Simulation summary

InGa2Sb3 [Imm2] was studied in PET-MAD-S 1.6 (machine-learned potential), where its energy of formation equals -0.23 eV per atom.

Ge11 Si1 [Cm, #8] ((010) biaxial strain, ε = +1%) was studied in Tersoff (force field), where its volume equals 22.7 Å³ per atom.

Within PBEsol, Se3 W1 [P21/c, #14] is found to have an energy of formation of -0.07 eV per atom.

C1 N1 Ru1 Ti1 [P63mc, #186] (at the lattice parameters of RuCrCN) was studied in r2SCAN, where its mean distance to the nearest neighbour equals 1.977 Å and its mean distance from the Ti site to its 6 nearest neighbours equals 2.069 Å.